Calculations on a Zn atom (neighbours O at 1.89, 1.90 and 1.99 Å; nearest metal Ga at 3.02 Å; 4.55 Å from the defect) at an O vacancy with one H 2.1 Å away (charge 0; as H on metal; the missing O was bonded to 1 Ga and 3 Zn; the metals nearest to the vacant site are Ga at 1.7 Å, Zn at 2.1 Å, Zn at 2.4 Å, Zn at 2.4 Å and Zn at 3.3 Å) in gallium zinc oxide (amorphous, 1 Ga per 2 Zn) with LAK on r²SCAN geometries (remark: a learned potential made the glass; it may ionize in a larger cell; this form is never the stable one in HSE06) yield a net s spin on the atom (in its PAW sphere) of 0.006 electrons, a net p spin on the atom (in its PAW sphere) of 0.002 electrons and a net d spin on the atom (in its PAW sphere) of 0.001 electrons.

Calculations on a Ga atom (neighbours O at 1.82, 1.83, 1.86 and 1.89 Å; nearest metal Ga at 2.90 Å; 4.24 Å from the defect) at an O vacancy with one H 2.5 Å away (charge 0; as H on metal; the missing O was bonded to 2 Ga and 1 Zn; the metals nearest to the vacant site are Ga at 1.7 Å, Ga at 1.8 Å, Zn at 2.4 Å, Ga at 2.9 Å and Ga at 3.1 Å) in amorphous Ga-Zn oxide (Ga:Zn = 5:1) with LAK on r²SCAN geometries (remark: a learned potential made the glass; this form is never the stable one in HSE06) yield a net s spin on the atom (in its PAW sphere) of 0.001 electrons, a net p spin on the atom (in its PAW sphere) of 0.002 electrons and a net d spin on the atom (in its PAW sphere) of 0.001 electrons.

With HSE06 on r²SCAN geometries, we obtain for a Ga atom (neighbours O at 1.85, 1.88 and 1.93 Å; nearest metal Ga at 3.09 Å; 1.75 Å from the defect) with the most spin in its sphere at an O vacancy holding one H (charge 0; as H on metal; the missing O was bonded to 1 In, 2 Ga and 1 Zn; nearest metals Ga at 1.8 Å, In at 1.9 Å, Zn at 2.6 Å, Ga at 2.6 Å and In at 3.6 Å) in amorphous mixed oxide of indium, gallium and zinc in the atomic proportions 1:2:1 (remark: a learned potential made the glass; this form is never the stable one in HSE06) a net s spin on the atom (in its PAW sphere) of 0.088 electrons, a net p spin on the atom (in its PAW sphere) of 0.089 electrons and a net d spin on the atom (in its PAW sphere) of 0.008 electrons.

Calculations on an O atom (neighbours Ga at 1.85 Å (which has 5 O), In at 2.10 Å (4 O), In at 2.11 Å (5 O); 2.75 Å from the defect) at an O vacancy holding one H (charge 0; as H on metal; the missing O was bonded to 2 In and 1 Ga; nearest metals In at 1.7 Å, In at 2.1 Å, Ga at 2.9 Å, Zn at 3.0 Å and Ga at 3.1 Å) in low-density non-crystalline InGaZnO4 (mass density 5.53 g/cm³) with r²SCAN (remark: a learned potential made the glass; it may ionize in a larger cell; this form is never the stable one in HSE06) yield a net s spin on the atom (in its PAW sphere) of 0.006 electrons and a net p spin on the atom (in its PAW sphere) of 0.054 electrons.

With HSE06 on r²SCAN geometries, we obtain for a Ga atom (neighbours O at 1.79, 1.82 and 1.84 Å; H at 1.73 Å; nearest metal Zn at 3.15 Å; 1.73 Å from the defect) at an O vacancy holding one H (charge 0; as H on metal; the missing O was bonded to 2 In and 1 Ga; nearest metals In at 1.7 Å, Ga at 2.0 Å, In at 2.2 Å, Zn at 3.8 Å and In at 3.9 Å) in amorphous mixed oxide of indium, gallium and zinc in the atomic proportions 2:1:1 (remark: a learned potential made the glass; it may ionize in a larger cell; this form is never the stable one in HSE06) a net s spin on the atom (in its PAW sphere) of 0.009 electrons, a net p spin on the atom (in its PAW sphere) of 0.027 electrons and a net d spin on the atom (in its PAW sphere) of 0.006 electrons.

Calculations on a Zn atom (neighbours O at 1.92, 1.98 and 1.99 Å; H at 1.63 Å; nearest metal Zn at 2.71 Å; 1.63 Å from the defect) at an O vacancy holding one H (charge 0; as H on metal; the missing O was bonded to 1 In and 3 Zn; nearest metals Zn at 2.0 Å, Zn at 2.3 Å, Zn at 2.3 Å, In at 2.4 Å and Zn at 2.7 Å) in indium zinc oxide (amorphous, 1 In per 2 Zn) with HSE06 on r²SCAN geometries (remark: a learned potential made the glass; it may ionize in a larger cell; this form is never the stable one in HSE06) yield a net s spin on the atom (in its PAW sphere) of 0.003 electrons, a net p spin on the atom (in its PAW sphere) of 0.005 electrons and a net d spin on the atom (in its PAW sphere) of 0.001 electrons.

With LAK on r²SCAN geometries, we obtain for a Zn atom (neighbours O at 1.90 and 1.91 Å; H at 1.63 Å; nearest metal Ga at 2.69 Å; 1.55 Å from the defect) at an O vacancy holding one H (charge 0; as H on metal; the missing O was bonded to 1 Ga and 3 Zn; nearest metals Zn at 1.6 Å, Ga at 1.8 Å, Zn at 2.2 Å, Zn at 2.7 Å and Zn at 3.5 Å) in amorphous mixed oxide of indium, gallium and zinc in the atomic proportions 1:3:6 (remark: a learned potential made the glass; this form is never the stable one in HSE06) a net s spin on the atom (in its PAW sphere) of 0.023 electrons, a net p spin on the atom (in its PAW sphere) of 0.058 electrons and a net d spin on the atom (in its PAW sphere) of 0.017 electrons.

Calculations on an O atom (neighbours Ga at 1.86 Å (which has 4 O), Ga at 1.89 Å (3 O), Zn at 1.91 Å (4 O); 3.02 Å from the defect) at an O vacancy holding one H (charge 0; as H on metal; the missing O was bonded to 1 In, 1 Ga and 1 Zn; nearest metals In at 2.0 Å, Zn at 2.2 Å, Ga at 2.4 Å, Zn at 3.1 Å and Zn at 3.2 Å) in amorphous mixed oxide of indium, gallium and zinc in the atomic proportions 1:1:2 with HSE06 on r²SCAN geometries (remark: a learned potential made the glass; it may ionize in a larger cell; this form is never the stable one in HSE06) yield a net s spin on the atom (in its PAW sphere) of 0.006 electrons and a net p spin on the atom (in its PAW sphere) of 0.033 electrons.

With LAK on r²SCAN geometries, we obtain for an H atom (neighbours Ga at 1.60 Å (which has 3 O); nearest O at 2.67 and 2.68 Å) at an O vacancy holding one H (charge 0; as H on metal; the missing O was bonded to 1 In and 2 Ga; nearest metals Ga at 2.0 Å, Ga at 2.3 Å, In at 2.4 Å, In at 2.7 Å and In at 3.5 Å) in indium gallium oxide (amorphous, 1 In per 1 Ga) (remark: a learned potential made the glass; this form is never the stable one in HSE06) a net s spin on the atom (in its PAW sphere) of 0.012 electrons.

With LAK on r²SCAN geometries, we obtain for an H atom (neighbours In at 1.80 Å (which has 4 O), Zn at 1.85 Å (3 O); nearest O at 2.80 and 2.81 Å) at an O vacancy holding one H (charge 0; as H on metal; the missing O was bonded to 2 In and 1 Zn; nearest metals Zn at 1.8 Å, In at 1.8 Å, In at 3.3 Å, Ga at 3.5 Å and In at 3.5 Å) in amorphous mixed oxide of indium, gallium and zinc in the atomic proportions 4:2:3 (remark: a learned potential made the glass; it may ionize in a larger cell; this form is never the stable one in HSE06) a net s spin on the atom (in its PAW sphere) of 0.005 electrons.

Calculations on a Ga atom (neighbours O at 1.85, 1.85 and 1.90 Å; nearest metal Ga at 3.03 Å; 2.02 Å from the defect) with the most spin in its sphere at an O vacancy holding one H (charge 0; as H on metal; the missing O was bonded to 2 In, 1 Ga and 1 Zn; nearest metals Zn at 1.9 Å, Ga at 2.0 Å, In at 2.5 Å, In at 3.0 Å and In at 3.6 Å) in amorphous In-Ga-Zn oxide (In:Ga:Zn = 3:2:1) with LAK on r²SCAN geometries (remark: a learned potential made the glass; it may ionize in a larger cell; this form is never the stable one in HSE06) yield a net s spin on the atom (in its PAW sphere) of 0.137 electrons, a net p spin on the atom (in its PAW sphere) of 0.106 electrons and a net d spin on the atom (in its PAW sphere) of 0.004 electrons.

With HSE06 on r²SCAN geometries, we obtain for an O atom (neighbours Ga at 1.88 Å (which has 3 O), Ga at 1.88 Å (5 O), In at 2.13 Å (5 O); 3.28 Å from the defect) at an O vacancy holding one H (charge 0; as H on metal; the missing O was bonded to 2 Ga and 1 Zn; nearest metals Ga at 2.0 Å, Zn at 2.0 Å, Ga at 2.1 Å, Ga at 3.4 Å and Zn at 3.9 Å) in amorphous mixed oxide of indium, gallium and zinc in the atomic proportions 1:3:2 (remark: a learned potential made the glass; this form is never the stable one in HSE06) a net s spin on the atom (in its PAW sphere) of 0.008 electrons and a net p spin on the atom (in its PAW sphere) of 0.041 electrons.

Calculations on a Zn atom (neighbours O at 1.90, 1.93 and 1.94 Å; nearest metal In at 2.75 Å; 1.9 Å from the defect) at an O vacancy holding one H (charge 0; as H on metal; the missing O was bonded to 2 In and 2 Zn; nearest metals Zn at 1.9 Å, In at 2.0 Å, In at 2.0 Å, Zn at 2.3 Å and Zn at 3.1 Å) in amorphous mixed oxide of indium, gallium and zinc in the atomic proportions 5:1:6 with HSE06 on r²SCAN geometries (remark: a learned potential made the glass; it may ionize in a larger cell; this form is never the stable one in HSE06) yield a net s spin on the atom (in its PAW sphere) of 0.033 electrons, a net p spin on the atom (in its PAW sphere) of 0.045 electrons and a net d spin on the atom (in its PAW sphere) of 0.008 electrons.

Calculations on an O atom (neighbours Ga at 1.80 Å (which has 3 O), Ga at 1.89 Å (4 O); 1.94 Å from the defect) at an O vacancy with one H 3.7 Å away (charge 0; as H on metal; the missing O was bonded to 3 Ga; the metals nearest to the vacant site are Ga at 1.8 Å, Ga at 1.9 Å, In at 2.7 Å, Ga at 2.9 Å and Ga at 3.8 Å) in amorphous In-Ga oxide (In:Ga = 1:2) with HSE06 on r²SCAN geometries (remark: a learned potential made the glass; this form is never the stable one in HSE06) yield a net s spin on the atom (in its PAW sphere) of 0.010 electrons and a net p spin on the atom (in its PAW sphere) of 0.046 electrons.

Calculations on an O atom (neighbours Ga at 1.83 Å (which has 4 O), Zn at 1.98 Å (5 O), In at 2.12 Å (5 O); 3.23 Å from the defect) at an O vacancy holding one H (charge 0; as H on metal; the missing O was bonded to 1 In, 1 Ga and 1 Zn; nearest metals In at 1.9 Å, Ga at 1.9 Å, Zn at 2.3 Å, Ga at 3.5 Å and Ga at 3.7 Å) in amorphous mixed oxide of indium, gallium and zinc in the atomic proportions 1:4:1 with HSE06 on r²SCAN geometries (remark: a learned potential made the glass; it may ionize in a larger cell; this form is never the stable one in HSE06) yield a net s spin on the atom (in its PAW sphere) of 0.008 electrons and a net p spin on the atom (in its PAW sphere) of 0.035 electrons.

With HSE06 on r²SCAN geometries, we obtain for an In atom (neighbours O at 2.10, 2.14, 2.15, 2.16 and 2.36 Å; nearest metal In at 3.23 Å; 3.93 Å from the defect) at an O vacancy with one H 3.6 Å away (charge 0; as H on metal; the missing O was bonded to 2 In and 2 Zn; the metals nearest to the vacant site are In at 1.9 Å, In at 2.2 Å, Zn at 2.3 Å, Zn at 2.5 Å and In at 3.5 Å) in amorphous mixed oxide of indium, gallium and zinc in the atomic proportions 1:1:4 (remark: a learned potential made the glass; it may ionize in a larger cell; this form is never the stable one in HSE06) a net s spin on the atom (in its PAW sphere) of 0.002 electrons, a net p spin on the atom (in its PAW sphere) of 0.001 electrons and a net d spin on the atom (in its PAW sphere) of 0.000 electrons.